DFT results

clean Mo(110) vs. a-Si3N4 bearing 4.3 NH2/nm² and 4.3 NH/nm², initial uptake of bis(tert-butylimido)bis(dimethylamido)molybdenum after the inhibitor acetylacetone (enol) (100 Pa; a layer with a one-molecule gap in each cell wherever it stays), P_prec = 10 Pa by transition-state theory on rev-vdW-DF2//r2SCAN+rVV10 (no better than guessing on published processes) (remark: this method missed its lab check on sticking probabilities; first steps on ideal surfaces, not a film's selectivity; one patch of a glass that a learned potential made; the slab has a lower form; this approach missed its lab check on selectivity; uptake on Mo(110) may be too low) → log10[uptake rate on Mo(110) / uptake rate on Si3N4] at 150 °C -16.5, log10[uptake rate on Mo(110) / uptake rate on Si3N4] at 250 °C -14.0